Calculated properties

the gas-phase reaction PMe2(SiH3) → PMe2 + SiH3; ωB97M(2)//PBE0-D3(BJ); bond dissociation enthalpy, ΔH_298 289.1 kJ mol⁻¹
P42/nmc tetragonal Hf0.5Zr0.5O2, Al on 6.25% of cation sites, compensating O vacancies on 1.56% of O sites, zero pressure, one Hf15Zr15Al2O63 SQS; r2SCAN meta-GGA (remark: not checked against measurements; the tetragonal cell is distorted, and is tetragonal only on average; the atoms moved further after the cell was relaxed, which leaves some stress); calculated E_gap (counting any defect levels) 4.5 eV
3C polytype of SiC (F-43m) with tellurium substituting for 6.25% of the carbon at a dopant density of 3.0×10²¹ cm⁻³, non-SOC calculation, ordered array of neutral impurities, host at its undoped r2SCAN lattice constants; TASK on r2SCAN geometries (remark: the same calculation in HSE06 missed its lab check; the mass is rough, as the band is strongly mixed); electron Drude effective mass 0.429 m0; unscreened plasma frequency 4.41 eV
*AlH3F → *AlH2F + *H over Ru(0001); harmonic transition-state theory on rev-vdW-DF2 (remark: this method missed its lab check on barriers); log10(kf/s⁻¹) at 200 °C 12.9; log10(kf/s⁻¹) at 300 °C 13.0; log10(kf/s⁻¹) at 400 °C 13.1; log10 of the reverse reaction rate per site in s⁻¹ at unit coverages and 300 °C 12.9
SrPd2Ge2 [I4/mmm, No. 139], r²SCAN geometry; r2SCAN + Boltzmann transport with a constant mean free path (remark: not checked against measurements); orbital contribution to the transverse MR ratio (3-axis avg., B·λ = 100 T·nm) 1.3 %; orbital contribution to the transverse MR ratio (3-axis avg., B·λ = 1000 T·nm) 35 %; longitudinal orbital MR (three-axis average, field × mean free path = 100 T nm) 0.75 %; longitudinal orbital MR (three-axis average, field × mean free path = 1000 T nm) 16 %
wet-etch step in which aqueous H2O2 breaks the In-O bond of the In2O3 cluster model In(OH)F(H2O)-OIn(OH)2(H2O) while keeping its own O-O bond, 3 additional explicit waters, etchant concentration 1 mol/L, via initial coordination of the entering group to the metal; r2SCAN-D4/SMD//B3LYP-D4 (remark: this method missed its lab check; includes the metal's uptake of water; the metal may hold too few waters; forms with a further bridge, which can be much lower, were left out); free energy of the pre-reaction complex with respect to the isolated reactants at 25 °C -55.7 kJ mol⁻¹; free energy of the In–O bond-forming transition state TS1 relative to the isolated reactants at 25 °C -22.3 kJ mol⁻¹; ΔG for forming the first intermediate, with the bond unbroken and a new non-water ligand on the metal, from the separate reactants at 25 °C -51.7 kJ mol⁻¹; Gibbs free energy of the second intermediate (bond intact, new non-water ligand on the metal) relative to the separated reactants at 25 °C -63.5 kJ mol⁻¹; Gibbs free energy change from the isolated reactants to the third transition state (coupled In-O cleavage and H transfer) at 25 °C -17.8 kJ mol⁻¹; ΔG(separated reactants → product complex) at 25 °C -38.0 kJ mol⁻¹
low-density non-crystalline InGaZnO4 (mass density 5.24 g/cm³), O atom (bonded to 2 In and 1 Ga; to 2 In, 1 Ga and 1 Zn without the defect; 3.48 Å from the defect) at an O vacancy (charge 0; the missing O was bonded to 1 Ga and 2 Zn; nearest metals Zn at 1.4 Å, Zn at 1.6 Å, Ga at 1.6 Å, Zn at 3.5 Å and Ga at 3.6 Å); r2SCAN meta-GGA (remark: not checked against measurements; a learned potential made the glass; with the core hole its sign may differ); O 1s binding energy shift without final-state effects, relative to the O average in the defect-free film 0.08 eV; ΔEB(O 1s, initial state) with respect to the same site in the defect-free cell -0.12 eV
the gas-phase dissociation Ph → C6H4 (SMILES c1ccccc#1) + H, parent molecule: phenyl radical; CCSD(T)//ωB97X-D3(BJ) (remark: not checked against measurements); BDE at 0 K 3.46 eV